Simulation summary

the nickel zinc gallium germanide Ni4ZnGa6Ge2 (space group No. 166) was studied in r2SCAN meta-GGA, where its volume equals 14.4 Å³ per atom.

Within r2SCAN meta-GGA, NiCr3Ru4(BO3)8 (space group No. 148) (remark: the magnetic order is undecided) is found to have a lead of parallel spins over the best other order of -33 meV per magnetic atom.

Li2BeB4C4 (space group P21/m) was studied in HSE06 hybrid DFT, where its computed least direct gap equals 1.36 eV.

Within r2SCAN meta-GGA, Sc2B2I (space group No. 194) is found to have a shear modulus of 90 GPa and a Young's modulus of 209 GPa.

BiTi6S13Cl (space group R3) was studied in HSE06+D3, where its net magnetic moment equals 0.00 μB per atom.

the lead palladium titanium oxide Pb17PdTi6O36 (space group No. 8) was studied in r²SCAN+rVV10, where its net magnetic moment equals 0.00 μB per atom.

The (211) surface of Cd2PCl (space group I-42d) was studied in r2SCAN meta-GGA, where its surface energy equals 0.41 J/m².

Rb2Zr9Ru12Al5Sb2 (space group P-4m2) was studied in r2SCAN meta-GGA, where its net magnetic moment equals 0.00 μB per atom.

Within r2SCAN meta-GGA, Sn3O4F4 (space group No. 13) is found to have an electronic permittivity by r2SCAN of 3.05.

Within r²SCAN+rVV10, intermetallic Ta2Sn (space group No. 129) is found to have a volume of 19.1 Å³ per atom.

Ba2La8Al2Bi2O3 (space group No. 139) was studied in r2SCAN meta-GGA, where its net magnetic moment equals 0.00 μB per atom.

Within r2SCAN meta-GGA, Sc7As3Se (space group No. 129) is found to have a density of 4.67 g/cm³, an energy above competing phases of 19 meV/atom, a cohesive energy of 4.80 eV/atom and a states at Fermi level of 0.59 per eV per atom.

Within DFT (PBEsol), intermetallic CoPt2 (space group No. 186) is found to have a net magnetic moment of 0.00 μB per atom.

Within r²SCAN+rVV10, a (0001) slab of Li2Ge(OH)6 (space group No. 147) is found to have an ionization potential of 5.87 eV.

A (100) slab of mullite-type Bi2Fe4O9 was studied in r2SCAN meta-GGA, where its ionization potential equals 4.13 eV.

Within r2SCAN meta-GGA, the lithium magnesium hafnium nitride Li2Mg2Hf3N6 (space group No. 156) is found to have a formation energy of -1.47 eV per atom.